formula; space group; case; theory; remark; magnetic moment per atom [Bohr magnetons per atom]
MnGaSi; I4/mmm; (101) slab, 8.7-Å-thick slab; r2SCAN+rVV10; doubtful; 0.35
Sc6IrCo5; Cmmm; (010) surface, 19.7 Å film; DFT-PBEsol; -; 0.00